ThAl4C4 (space group I4/m) | r2SCAN | modulus of elasticity in shear 113 GPa | Young's modulus 279 GPa
orthorhombic LiZnCl3 (space group Cmc2_1, No. 36), neutral V_Zn defect, Zn-rich regime | r2SCAN | ΔEf 5.1 eV
monoclinic LaIrO4 (space group P2_1/c, No. 14) | r2SCAN | volume per atom 14 Å3/atom
tetragonal BeCdSn2P4 (space group I-4, No. 82) | NEVPT2 | Co(II) ⁴T1(F) d–d band energy 1.047 eV | d–d excitation energy to the ⁴T_1(P) state of Co(II) 2.43 eV
rhombohedral Mg4Zn12TeS15 (space group R3m, No. 160), (32-51) surface | r2SCAN (remark: perhaps lowered by a distortion) | surface energy σ 0.7 J/m^2
tetragonal NaY(SeO4)2 (space group I-4, No. 82) | r2SCAN (remark: without LO-TO splitting) | highest-frequency Γ mode without LO–TO splitting 857 1/cm
orthorhombic Sc4NiTe (space group Pnma, No. 62), face: (1 0 2) | r2SCAN+rVV10 | E_surf of the energetically most favourable (102) termination 0.93 J/m^2
trigonal Li2Ca3Zn2P4 (space group P-3m1, No. 164) | r2SCAN+rVV10 | calculated energy gap 1.0 eV
trigonal LiNiSb2 (space group P-3m1, No. 164), (0001) surface, without spin polarization | r2SCAN | surface energy σ 0.5 J/m^2
hexagonal Hf5Ge3 (space group P6_3/mcm, No. 193), (10-10) surface | PBEsol | WF 4.4 eV
SmNbRu2 (space group P4/mmm) | r2SCAN | formation energy -0.3 eV per atom
orthorhombic Sc5Hf5Ge6 (space group Amm2, No. 38) | r2SCAN | average surface energy γ_avg of the Wulff particle 1.70 J/m^2 | Wulff shape flatness 1.06 | elongation ratio of the Wulff shape 1.04 | sphericity (Wulff construction) 0.95 | E_f of a 5 nm nanoparticle -0.538 eV per atom